DFT results

Calculations on Si<sub>3</sub>HfCN<sub>3</sub> (space group P4mm) with GGA-PBEsol yield a density of states within about 0.2 eV of the Fermi energy of 0.243 states/eV per atom.
With DFT-LDA, we obtain for beta-brass (CuZn) a density of states within about 0.2 eV of the Fermi energy of 0.232 states/eV per atom and a mean Fermi speed of 13.90 10⁵ m/s.
With DFT-LDA, we obtain for Lu (space group P6<sub>3</sub>/mmc) a density of states within about 0.2 eV of the Fermi energy of 1.584 states/eV per atom and a mean Fermi speed of 3.091 10⁵ m/s.
With r2SCAN meta-GGA, we obtain for beta-Sn (space group I41/amd) (+1% biaxial strain in the (001) plane) a density of states within about 0.2 eV of the Fermi energy of 0.452 states/eV per atom, a mean Fermi speed of 13.29 10⁵ m/s, a free-carrier plasma energy averaged over all directions of 9.021 eV, a Drude ħω_p (ab-plane component) of 9.299 eV, an intraband plasma frequency ω<sub>p</sub> (E ∥ c) of 8.438 eV and a directionally averaged resistivity–mean free path product of 8.684 10⁻¹⁶ Ω m².